Calculated properties

Measurements on SiO2 (amorphous) find a mean surface energy of 0.259 J/m² (296 K, surface enthalpy, dried precipitated silica gel, heat of solution calorimetry). At the LAK level, the (100) face of stishovite (SiO2) (8.4 Å film) (remark: doubtful: it includes the strain energy of another functional's geometry) shows a specific surface energy of 1.3 J m-2. According to PET-OMat-S (machine-learned potential), the (11-20) surface of CdZnS2 (space group P3m1) (5.9 Å film) has a specific surface energy of 0.3 J m-2. At the r2SCAN level, tetragonal ordered Hf0.5Ti0.5O2 (100) (space group I-4m2) (5.8 Å film) shows a specific surface energy of 1.0 J m-2. According to MACE-MPA-0 (machine-learned potential), trigonal Al2InP3 (11-20) (space group P3m1) (4.0 Å film) has a specific surface energy of 0.6 J m-2. According to LDA, the (100) surface of tetragonal YOCl (space group P4/nmm) (7.8 Å film) (remark: doubtful: it includes the strain energy of another functional's geometry) has a specific surface energy of 1.0 J m-2. At the PET-OMat-S (machine-learned potential) level, tetragonal InCo2Zr2 (100) (space group P4/mbm) (10.6 Å film) shows a specific surface energy of 1.6 J m-2. At the PBEsol level, the (100) surface of Mg3RuC4 (space group Immm) (3.4 Å film) shows a specific surface energy of 1.2 J m-2. As measured, Ti (P63/mmc) has a mean surface energy of 1.7 J/m². According to WC, the (0001) surface of alpha-Ti (space group P63/mmc) (9.2 Å film) (remark: doubtful: it includes the strain energy of another functional's geometry) has a specific surface energy of 2.1 J m-2. According to PBE, the (100) surface of rutile WO2 (space group P42/mnm) (12.3 Å film) (remark: doubtful: it includes the strain energy of another functional's geometry) has a specific surface energy of 1.6 J m-2. At the PET-OMat-S (machine-learned potential) level, the (100) surface of InGa2N3 (space group Cmc21) (5.0 Å film) shows a specific surface energy of 1.6 J m-2. At the MACE-MPA-0 (machine-learned potential) level, the (001) surface of B19 TiPt (space group Pmma) (9.6 Å film) shows a specific surface energy of 1.7 J m-2. According to PBE, the (11-20) surface of MgBeO2 (space group P3m1) (13.5 Å film) (remark: doubtful: it includes the strain energy of another functional's geometry) has a specific surface energy of 0.5 J m-2. At the PBE level, orthorhombic MnRuO4 (010) (space group Cmmm) (9.6 Å film) (remark: doubtful: the cells may be in different spin or electronic states, so their differences needn't come from the stated change) shows a specific surface energy of 0.8 J m-2. At the PBE level, monoclinic WTa (100) (space group P2/m) (9.4 Å film) shows a specific surface energy of 3.2 J m-2. At the LDA level, monoclinic AlGa4InN6 (010) (space group Cm) (14.7 Å film) (remark: doubtful: it includes the strain energy of another functional's geometry) shows a specific surface energy of 2.0 J m-2. According to PET-OMat-S (machine-learned potential), the (11-20) surface of InGaNAs (space group P3m1) (7.4 Å film) has a specific surface energy of -0.1 J m-2. At the PBEsol level, rhombohedral ZnCaO2 (11-20) (space group R-3m) (6.4 Å film) shows a specific surface energy of 1.2 J m-2. At the WC level, rutile MgF2 (001) (7.7 Å film) (remark: doubtful: it includes the strain energy of another functional's geometry) shows a specific surface energy of 1.0 J m-2. At the LDA level, face-centered cubic Li (110) (10.7 Å film) shows a specific surface energy of 0.6 J m-2. At the r2SCAN+D3(BJ) level, orthorhombic ordered Ga0.8Al0.2P (100) (space group Imm2) (5.8 Å film) shows a specific surface energy of 1.2 J m-2. According to r2SCAN, the (100) surface of CdBiS2Br (space group C2/m) (13.3 Å film) has a specific surface energy of 0.4 J m-2. At the LDA level, rhombohedral ordered Ga0.2Al0.8P (11-20) (space group R3m) (7.7 Å film) (remark: doubtful: it includes the strain energy of another functional's geometry) shows a specific surface energy of 1.1 J m-2. According to non-SCC DFTB+LJ (tight binding), the (110) surface of BN (space group F-43m) (16.6 Å film) has a specific surface energy of 1.7 J m-2. According to PBEsol, monoclinic RhRu (100) (space group C2) (9.1 Å film) has a specific surface energy of 3.2 J m-2. At the PBE level, rhombohedral PtCoSi4 (11-20) (space group R-3m) (5.9 Å film) shows a specific surface energy of 1.4 J m-2. At the PBE level, monoclinic MoNb (100) (space group P2/m) (9.3 Å film) (remark: doubtful: it includes the strain energy of another functional's geometry) shows a specific surface energy of 2.7 J m-2. At the LAK level, trigonal ordered CdS0.5Se0.5 (11-20) (space group P3m1) (10.5 Å film) (remark: doubtful: it includes the strain energy of another functional's geometry) shows a specific surface energy of 0.4 J m-2. According to PET-OMAD-S (machine-learned potential), LT-PtTiGe (110) (8.4 Å film) has a specific surface energy of 2.0 J m-2. At the MACE-MPA-0+D3(BJ) (machine-learned potential) level, tetragonal NbTaMgO6 (100) (space group P4_2nm) (9.5 Å film) shows a specific surface energy of 1.2 J m-2. According to r2SCAN, orthorhombic RuWO4 (010) (space group Cmmm) (6.8 Å film) (remark: doubtful: it includes the strain energy of another functional's geometry) has a specific surface energy of 1.3 J m-2. At the LDA level, monoclinic AlGaS3 (001) (space group C2/m) (20.6 Å film) (remark: doubtful: it includes the strain energy of another functional's geometry) shows a specific surface energy of 0.8 J m-2. According to PBEsol, tetragonal IrLaSi3 (100) (space group I4mm) (6.4 Å film) (remark: doubtful: it includes the strain energy of another functional's geometry) has a specific surface energy of 1.5 J m-2.